First-principles data

Calculations on C15 TaV₂ (r2SCAN structure) with r2SCAN with spin–orbit coupling + Boltzmann transport with a constant relaxation time (remark: the same calculation in r2SCAN missed its lab check on Hall coefficients for a constant mean free path) yield a low-field Hall coefficient R_0 at T = 295 K of 3.40 ×10⁻¹⁰ m³/C. With r2SCAN-D4//ωB97X-D3(BJ), we obtain for the gas-phase dissociative ionization e⁻ + Ta(NtBu)(OH) → Ta(OH) + NtBu⁺ (rearranged) + 2 e⁻ (remark: not checked against measurements) a thermochemical threshold E_th(0 K) of 12.13 eV. With ωB97M-V//ωB97X-D3(BJ), we obtain for the gas-phase electron-impact dissociative ionization InS + e⁻ → In⁺ + S + 2e⁻ (remark: not checked against measurements) a thermochemical threshold E_th(0 K) of 8.77 eV. Calculations on the reaction Hf(MeCp)2Me(OMe) → Hf(MeCp)2(OMe)* + Me* (Hf(MeCp)2Me(OMe) = methoxo(methyl)bis(methylcyclopentadienyl)hafnium) on amorphous Al2O3 with 7.2 OH per nm² (2.22 nm² cell, gas at 10 Pa) with transition-state theory on rev-vdW-DF2//r2SCAN+rVV10 (remark: this method missed its lab check on sticking probabilities; includes a rearrangement of the surface; one patch of a glass that a learned potential made; the slab has a lower form; with estimated vibrations) yield a log10 of the first-order rate constant for reaction of the adsorbed species, in s⁻¹, at 250 °C of 2.8. With CCSD(T)//ωB97X-D3(BJ), we obtain for the gas-phase ion-pair formation e⁻ + PhNHMe → C7H8N⁺ (SMILES C[N]c1ccccc1) + H⁻ + e⁻ (parent molecule: N-methylaniline) (remark: not checked against measurements) a thermochemical threshold E_th(0 K) of 10.69 eV. With DD-r2SCAN, we obtain for a Tc-on-Hf substitution in baddeleyite-type hafnia (total spin moment of 0 μB in the +3 charge state and 1 μB in the +2 charge state) (remark: such values missed their lab check) a full width at half maximum of the emission band at 0 K for electron capture at charge +3 of 0.52 eV. Calculations on polar orthorhombic (Pca21) Hf0.5Zr0.5O2 with Sc on 6.25% of the cation sites and compensating vacancies on 1.56% of the O sites ((111) film at 0% biaxial strain, one quasi-random Hf15Zr15Sc2O63 cell, lowest unconstrained path found for polarization reversal in 32 formula units) with r2SCAN+rVV10 (remark: not checked against measurements; its saddle is one of uniform reversal) yield a polarization reversal barrier of 45.0 meV per formula unit. Calculations on atomic H adsorbed on Mo/N-terminated β-Mo2N(001) with rev-vdW-DF2 yield a sum of net atomic Bader charges over the adsorbate of -0.43 e, a work-function difference between the surface with and without the adsorbate, one adsorbate per 1.08 nm² of 0.01 eV and a wavenumber of the stiffest harmonic adsorbate mode of 743 cm-1. With r2SCAN+rVV10//rev-vdW-DF2, we obtain for MoOBr2 adsorbed on Mo(110) precovered with 8.0 O per nm² (1.12 nm² cell) (remark: the same calculation in rev-vdW-DF2 missed its lab check on clean surfaces; an adsorbed state may be short-lived) an adsorption energy difference from the bare surface (positive if weaker) of 1.45 eV. With harmonic transition-state theory on optB88-vdW//rev-vdW-DF2, we obtain for the elementary step CHCHCCH* + * → CHCHCC* + H* on Cu(111) (remark: the same calculation in rev-vdW-DF2 missed its lab check on barriers) a base-10 logarithm of the forward reaction rate constant in s⁻¹ at 200 °C of 0.8, a base-10 logarithm of the forward reaction rate constant in s⁻¹ at 300 °C of 3.0, a base-10 logarithm of the forward reaction rate constant in s⁻¹ at 400 °C of 4.7 and a log10 of the reverse rate coefficient in s⁻¹ per surface site at 300 °C, for unit coverages of the reacting species of 5.0. With harmonic transition-state theory on optB88-vdW//rev-vdW-DF2, we obtain for CH₃NHCHCH₂* → CH₃NHCHCH* + H* on Co/Si-terminated CoSi(100) (remark: the same calculation in rev-vdW-DF2 missed its lab check on barriers) a base-10 logarithm of the forward reaction rate constant in s⁻¹ at 200 °C of 4.9, a base-10 logarithm of the forward reaction rate constant in s⁻¹ at 300 °C of 6.6, a base-10 logarithm of the forward reaction rate constant in s⁻¹ at 400 °C of 7.8, a log10 of the reverse rate coefficient in s⁻¹ per surface site at 300 °C, for unit coverages of the reacting species of 9.1 and a log10 of the reactive sticking coefficient at 300 °C of 0.0. Calculations on the transition state of the gas-phase ligand exchange Ni(CH2CHCH2)Cp + SiH3N(CH3)2 → Ni(N(CH3)2)Cp + SiH3CH2CHCH2 (triplet path) with ωB97X-D3(BJ) yield an interatomic distance R(Ni-C) of the cleaving bond of 2.32 angstrom, a bond order (Mayer) of the Ni–C bond undergoing cleavage of 0.74, an interatomic distance R(Si-N) of the cleaving bond of 1.95 angstrom, a bond order (Mayer) of the Si–N bond undergoing cleavage of 0.60, a length of the forming Ni–N bond of 2.02 angstrom and a Ni–N Mayer bond order (forming bond) of 0.53. Calculations on the reaction Ga* + 3 F* + 3 CH4(g) → Ga vacancy + Ga(CH3)3(g) + 3 HF(g) at a top Ga atom (originally bonded to 5 F) on amorphous GaF3 (1.39 nm² cell) with rev-vdW-DF2//r2SCAN+rVV10 (remark: r2SCAN+rVV10 missed its lab check on which materials etch; one site of one small amorphous model) yield a net reaction energy per atom removed of 5.30 eV. With ωB97M-V without VV10//ωB97X-D3(BJ), we obtain for gaseous Sn(OH)2 (name: dihydroxotin) (remark: not checked against measurements) a rotationally averaged electronic polarisability in the static limit of 7.40 Å³. Calculations on an O atom (bonded to 1 Si at 1.65 Å and 2 Ga at 1.93 to 1.99 Å; 0.8 Å into the β-Ga2O3 from the interface) in a stack of a-SiO₂/(010) β-Ga₂O₃ heterostructure with hybrid DFT (HSE06) (remark: one small model of the interface) yield a ground-state IAO charge of O of -0.81 e. With HSE06 on r2SCAN+rVV10 geometries, we obtain for H⁺ attached to O at the 180° (100) DW in polar o-phase HfO₂ (Pca2_1) (with the tetragonal pattern kept and the polar layers in register, charge +1, defect at (0.25, 0.75, 0.25) of the non-polar parent's cell, 3-fold O site, one defect per 51 Å² of wall) (remark: not checked against measurements; uncorrected for its images' field, which can attract the wall) an unsigned energy difference of the defect between the two domains of 0.007 eV. With RPBE//rev-vdW-DF2, we obtain for Ti7Cl16 (space group Pnnm) (remark: open d shells are described poorly without a U; only collinear orders in a small cell were searched) a M_tot per f.u. of 0.00 Bohr magnetons and a largest atomic magnetic moment of 1.38 Bohr magnetons. With DFT (PBEsol), we obtain for the band of the antisymmetric Hf-N stretch of N bonded to two C and Hf (mixed with the rock of CH3 bonded to N; one mode per cell) at the reacting site after the step N-H* + Hf(NMe2)4 → N-Hf(NMe2)3* + HNMe2 on AlN(10-10) fully covered with Al–NH₂ and N–H groups (one adsorbate per top-layer Al or N) (0.9 nm² cell) (remark: not checked against measurements; the product may have lower forms; less sure, as it couples to atoms that were held) an infrared intensity I_⊥ (per cell, field perpendicular to the surface plane) of 3.1 km/mol. Calculations on the recoil ejection of O from the surface of rearranged form of bare β-Ga2O3(010) (kick along the outward normal to the O atom, which has 2 O-Ga bonds to the surface and is outermost, 1.37 nm² cell at 0 K, one trajectory after a recoil of 8.276 eV) with r2SCAN molecular dynamics yield a potential energy change at 5.54 fs of 1.36 eV, a potential energy change at 11.92 fs of 3.54 eV, a potential energy change at 19.72 fs of 4.76 eV, a potential energy change at 28.7 fs of 5.38 eV, a potential energy change at 40.56 fs of 5.88 eV and a potential energy change at 53.91 fs of 6.27 eV. With DFT (r2SCAN), we obtain for an O atom (bonded to 2 Ga and 2 Zn; 3.03 Å from the defect) at an O vacancy (charge +2; the missing O was bonded to 1 In, 2 Ga and 1 Zn; nearest metals Ga at 2.4 Å, Zn at 2.5 Å, In at 2.5 Å, Ga at 2.8 Å and Ga at 3.6 Å) in amorphous InGaZnO_x (In/Ga/Zn molar ratio 1/2/1) (remark: not checked against measurements; a learned potential made the glass; without the cell's charged background, about 0.2 eV higher per unit of positive charge; with the core hole its sign may differ) an initial-state O 1s core-level shift (CLS) from the mean O binding energy in the defect-free film of 0.16 eV and a defect-induced initial-state shift in the O 1s binding energy of the same atom of 0.15 eV. With ωB97M-V//r2SCAN+rVV10 with a CCSD(T) cluster correction, we obtain for the reaction O-H* + O-Si(SiCl3)Cl2* → (O)2Si(SiCl3)Cl* + HCl (later ligand exchange; following O-H* + Si2Cl6 → O-Si(SiCl3)Cl2* + HCl; the grafted Si is bonded to one O of the surface; SiCl3 = trichlorosilyl) on amorphous SiO₂ surface bearing 4.1 OH groups per nm² (1.45 nm² cell) (remark: not checked against measurements; may be largely strain; one patch of a glass that a learned potential made) a reaction energy to the separated products of 0.97 eV, a reaction energy, final state = products on the surface before desorption of 0.70 eV and an energy of desorption of the gaseous product of 0.27 eV. Calculations on B_C in zinc-blende carborundum (3C polytype, charge +1, spin 1, about C3v symmetry, nucleus: C with 4 Si at 1.88 to 1.89 Å, 6.16 Å from the atom with the most spin, mean of 6 alike) with r2SCAN on HSE06 geometries (remark: the ground state is unsure; in a test radical the isotropic part was over 25% off the all-electron value) yield a ¹³C Fermi contact term a of 2.18 MHz and a ¹³C anisotropic hyperfine parameter b (A∥ = a + 2b) of 1.19 MHz. Calculations on H_O in monoclinic zirconium oxide (on the 4e site with 3 Zr + 1 O neighbours at a mean 2.21 Å, with the pure elements as reservoirs) with rev-vdW-DF2 with HSE06 band edges (remark: not checked against measurements) yield a formation energy (E_F = E_g/2) of 3.74 eV and a lowest-formation-energy charge state at midgap of 1 e. With rev-vdW-DF2, we obtain for the step in which adsorbed TaCl₅ and adsorbed AlH₃ react to give adsorbed AlH₃Cl and adsorbed TaCl₄ on Al-terminated Al₃Ta(110) a Ta-Cl separation at the saddle point for the dissociating bond of 3.27 angstrom, a d_TS(Cl-Al), forming bond of 2.68 angstrom, an imaginary frequency of the transition state (magnitude, rigid slab) of 77 cm-1, a q_ads(TS), net Bader charge of -2.78 e and a zero-point energy correction to the forward activation energy of -0.01 eV. Calculations on the reaction Si-O + HF → Si-F + H-O of one molecule with one Si-O bond in borosilicate glass (Si₃₀B₈O₇₂ model, Si:B = 15:4) (at one 1.61 Å bond picked as typical, with the attacked Si bonded to 4 O, and the leaving O to 2 Si at an angle of 148° to the bond, with the molecule beside it, before it reacts) with r2SCAN+rVV10 (remark: the glass is a bond-switching model) yield a Bader atomic charge Q of the attacked silicon centre of 3.28 e, a q_Bader(leaving O) of -1.63 e, a Bader charge on the F atom of the molecule of -0.78 e and a Bader effective charge of the H atom that undergoes transfer of 0.74 e. With DFT (LDA), we obtain for polar orthorhombic (Pca21) ZrO₂ with Y on 6.25% of the cation sites and Ta on 6.25% of the cation sites ((001) film at +2% biaxial strain, one quasi-random Zr28Y2Ta2O64 cell, single domain, axis 1 the long one and 3 along the polarization as counted from fluorite) (remark: not checked against measurements) a stiffness coefficient C44 of 82 GPa, a stiffness coefficient C55 of 77 GPa and a stiffness coefficient C66 of 107 GPa. Calculations on the reaction O-H* + CoCp2 → O-Co(C5H5)* + CpH (CoCp2 = bis(cyclopentadienyl)cobalt) on Cu2O(100) with 5.6 bridging OH per nm² (a model of copper's native oxide) (1.43 nm² cell) with r2SCAN+rVV10 (remark: its electronic state is in doubt) yield a d(Co–O) of the new bond in the product of 1.84 angstrom. Calculations on Al4Ca (space group I4/mmm) with DFT (PBEsol) (remark: not checked against measurements) yield a Schottky formation energy per f.u. (isolated vacancies) of 2.61 eV, an antisite pair formation energy (non-interacting defects) of 3.40 eV, an Al Frenkel pair formation energy for well-separated defects of 2.14 eV and a Ca Frenkel pair formation energy for well-separated defects of 4.26 eV. With DFT (PBEsol), we obtain for Ge-doped t-ZrO₂ (P42/nmc, 25% Ge on cation sites) (stress-free, one quasi-random Zr24Ge8O64 cell) (remark: not checked against measurements; the tetragonal cell is distorted, and is tetragonal only on average) a calculated energy gap (counting any defect levels) of 3.15 eV. With DFT (r2SCAN), we obtain for an O atom (neighbours Zn at 2.05 Å (which has 4 O), In at 2.08 Å (5 O), In at 2.20 Å (5 O), In at 2.36 Å (6 O); 2.45 Å from the defect) at interstitial H (charge 0; as H on metal; nearest metals Zn at 1.7 Å, In at 2.1 Å, Zn at 2.6 Å, In at 2.8 Å and In at 3.0 Å) in amorphous InGaZnO_x (In/Ga/Zn molar ratio 2/1/1) (remark: a learned potential made the glass; the structure isn't a minimum in HSE06; this form is never the stable one in HSE06) a ¹⁷O Fermi contact term of -34.2 MHz, a smallest-magnitude principal value of the ¹⁷O hyperfine tensor of -8.4 MHz, a ¹⁷O hyperfine principal value (intermediate in magnitude) of -8.7 MHz and a ¹⁷O hyperfine coupling A_zz (largest-magnitude principal value) of -85.6 MHz. Calculations on S on O's site in rhombohedral YOF (space group R-3m) with DFT (r2SCAN) yield a Q_Bader(S), q = +6 of 2.63 e, a Q_Bader(S), q = +4 of 1.07 e, a Q_Bader(S), q = +2 of -0.18 e, a Q_Bader(S), q = 0 of -1.27 e, a Q_Bader(S), q = -1 of -1.29 e and a Q_Bader(S), q = -2 of -1.31 e. Calculations on Cl occupying Sc sites at the coincidence-lattice interface of Al₃Sc(111) against N-terminated TaN(0001) (WC structure) (one solute atom per 0.87 nm², matched at 1:4 surface cells, rotated by 0°, TaN strained by -1.6% and -1.6%) with RPBE (remark: not checked against measurements; an idealized interface, with no sites tried inside the TaN) yield an E_seg,min (from a substitutional site in bulk Al₃Sc, negative if bound) of -0.82 eV.